Computed values

[MN12-SX] zinc indium selenide (ZnIn2Se4) [P-42m]: calculated largest spacing between adjacent energy levels near the Fermi level = 1.524 eV, calculated ε(lowest unoccupied) − ε(highest occupied) = 1.524 eV; vs measured: ZnIn2Se4 (phase not stated): band gap 1.82 eV (one of three discrepant reported values)
[optB88-vdW] MgIrRhAl [F-43m], (110) surface, 6.4 Å film: electron work function = 4.76 eV
[HSE06] Sc4IrPt2Zn [R-3m]: electronic DOS in a window of about ±0.4 eV centered on the Fermi energy = 0.375 states/eV per atom
[PBEsol] Ta3Al [Pm-3n], substitutional Nb on the Ta site (Nb_Ta), substitution level 1/24: electronic DOS in a window of about ±0.4 eV centered on the Fermi energy = 1.176 states/eV per atom